Computed values

At the rev-vdW-DF2 level, an ordered monolayer of the thiol C6HF5S (R-SH → RS* + H*, R = pentafluorophenyl, H* on a surface anion) on bare GaN(10-10) (2.43 molecules per nm², 2 per cell) (remark: this kind of calculation missed its lab check; such tilts were far too large) shows an average angle between the molecular tails and the surface normal of 65 °.

According to rev-vdW-DF2, an ordered monolayer of the alkyne C6H10 (Si-H* + R-C≡CH → Si-CH=CHR*, R = butyl) on H–Si(110) (one H on each surface Si) (molecules packed at 3.19 per nm², 2 to a cell) (remark: this kind of calculation missed its lab check; such tilts were far too large) has an average angle between the molecular tails and the surface normal of 66 °.

According to rev-vdW-DF2, an ordered monolayer of the amine C6H7N (R-NH2 → RNH2*, R = phenyl) on clean wz-ZnO(10-10) surface (molecules packed at 3.98 per nm², 2 to a cell) (remark: this kind of calculation missed its lab check; such tilts were far too large) has an average angle between the molecular tails and the surface normal of 36 °.

At the rev-vdW-DF2 level, an ordered monolayer of the alcohol C18H38O (R-OH → RO* + H*, R = octadecyl, H* on a surface anion) on bare α-Al2O3(1-102) (2.74 molecules per nm², 2 per cell) (remark: this kind of calculation missed its lab check; such tilts were far too large) shows an average angle between the molecular tails and the surface normal of 61.5 °.

At the rev-vdW-DF2 level, an ordered monolayer of the carboxylic acid C13H10O2 (R-COOH → RCOO* + ½ H2, R = biphenyl-4-yl) on clean Al(111) single-crystal surface (molecules packed at 4.84 per nm², 2 to a cell) (remark: this kind of calculation missed its lab check; such tilts were far too large) shows an average angle between the molecular tails and the surface normal of 7.5 °.

According to rev-vdW-DF2, an ordered monolayer of the silanetriol C8H20O3Si (O-H* + R-Si(OH)3 → O-Si(OH)2R* + H2O, R = octyl) on hydroxylated monoclinic ZrO2(-111), with 4.5 bridging OH per nm² (4.51 molecules per nm², 2 per cell) (remark: this kind of calculation missed its lab check; such tilts were far too large; the silanes aren't cross-linked; includes a rearrangement of the surface) has an average angle between the molecular tails and the surface normal of 22 °.

According to rev-vdW-DF2, an ordered monolayer of the thiol C11H24OS (R-SH → RS* + ½ H2, R = 11-hydroxyundecyl) on bare Rh(111) (4.6 molecules per nm², 2 per cell) (remark: this kind of calculation missed its lab check; such tilts were far too large) has an average angle between the molecular tails and the surface normal of 38.5 °.

At the rev-vdW-DF2 level, an ordered monolayer of the sulfonic acid C8H18O3S (R-SO3H → RSO3* + H*, R = octyl, H* on a surface anion) on unpassivated (110) face of rutile-structured SnO2 (molecules packed at 3.11 per nm², 2 to a cell) (remark: this kind of calculation missed its lab check; sensitive to the slab's thickness; such tilts were far too large) shows an average angle between the molecular tails and the surface normal of 58 °.